Calculated properties

Calculations on Ag2MgSe2SnTe2 (space group C2) with PBEsol (remark: without LO-TO splitting) yield a highest-frequency Γ mode without LO–TO splitting of 269 1/cm.
Calculations on B4NbTi3 (space group R-3m) with PET-OMat-S (machine-learned potential) (remark: without LO-TO splitting) yield a highest-frequency Γ mode without LO–TO splitting of 603 1/cm.
Calculations on Hg4MgSe2Te3 (space group I-4m2) with LDA (remark: without LO-TO splitting) yield a highest-frequency Γ mode without LO–TO splitting of 290 1/cm.
With PET-OMat-S (machine-learned potential), we obtain for Ca2IrZnO6 (space group C2/m) (remark: without LO-TO splitting) a highest-frequency Γ mode without LO–TO splitting of 706 1/cm.
With PET-OMat-S (machine-learned potential), we obtain for Cu5NiPt4 (space group P4/mmm) (remark: without LO-TO splitting) a highest-frequency Γ mode without LO–TO splitting of 251 1/cm.
With r²SCAN+D3(BJ), we obtain for C12H8AgN5O3 (space group C2) (at 2 GPa) (remark: without LO-TO splitting) a highest-frequency Γ mode without LO–TO splitting of 3250 1/cm.
Calculations on Ni5Sn (space group P-62m) with PBEsol (remark: without LO-TO splitting) yield a highest-frequency Γ mode without LO–TO splitting of 282 1/cm.
Calculations on CsLi2AsO4 (space group I-42m) with MACE-MPA-0+D3(BJ) (machine-learned potential) (remark: without LO-TO splitting) yield a highest-frequency Γ mode without LO–TO splitting of 769 1/cm.
Calculations on O3Os (space group P6/mmm) with MACE-MPA-0 (machine-learned potential) (remark: without LO-TO splitting) yield a highest-frequency Γ mode without LO–TO splitting of 755 1/cm.
With r2SCAN, we obtain for AlFe2InRh2Ti2 (space group P-4m2) (remark: without LO-TO splitting) a highest-frequency Γ mode without LO–TO splitting of 370 1/cm.
Calculations on MgNi2Si2Zn3 (space group P3m1) with PET-OMat-S (machine-learned potential) (remark: without LO-TO splitting) yield a highest-frequency Γ mode without LO–TO splitting of 350 1/cm.
Calculations on Au2Hf (space group I4/mmm) (at 9 GPa) with SevenNet-l3i5 (machine-learned potential) (remark: without LO-TO splitting) yield a highest-frequency Γ mode without LO–TO splitting of 146 1/cm.